First-principles data

r2SCAN+rVV10 gives a free-standing Hf0.5Zr0.5O2 slab (parent phase: polar orthorhombic Pca21, orientation: (011), cation layers: 8) (polar c axis, alternating Hf/Zr planes, 3 × (O → 2 F) per 37 Å² surface cell on each side) (remark: not checked against measurements) a change from the bulk in the spacing between cation layers 1 and 2 (counted from the polarization's positive face) of -11.4 %, a change from the bulk in the spacing between cation layers 2 and 3 (counted from the polarization's positive face) of 7.4 %, a change from the bulk in the spacing between cation layers 3 and 4 (counted from the polarization's positive face) of 2.4 %, a change from the bulk in the spacing between cation layers 4 and 5 (counted from the polarization's positive face) of 0.5 %, a change from the bulk in the spacing between cation layers 5 and 6 (counted from the polarization's positive face) of -0.2 % and a change from the bulk in the spacing between cation layers 6 and 7 (counted from the polarization's positive face) of 2.1 %.
r2SCAN+rVV10 predicts that a free-standing (112) film of 7 cation layers cut from tetragonal (P42/nmc) ZrO2 (indexed on a 3.6 × 3.6 × 5.2 Å cell, bare) (remark: this method missed its lab check) has a change from the bulk in the spacing between cation layers 1 and 2 (counted from the surface, mean of both faces) of -16.5 %, a change from the bulk in the spacing between cation layers 2 and 3 (counted from the surface, mean of both faces) of 8.8 % and a change from the bulk in the spacing between cation layers 3 and 4 (counted from the surface, mean of both faces) of -1.5 %.
r2SCAN+rVV10 predicts that a free-standing HfO2 slab (parent phase: polar orthorhombic Pca21, orientation: (100), cation layers: 4) (polar along c, each face carrying 2 H2O per 25 Å² surface cell) (remark: not checked against measurements) has a change from the bulk in the spacing between cation layers 1 and 2 (counted from the surface, mean of both faces) of 0.2 % and a change from the bulk in the spacing between cation layers 2 and 3 (counted from the surface, mean of both faces) of -0.1 %.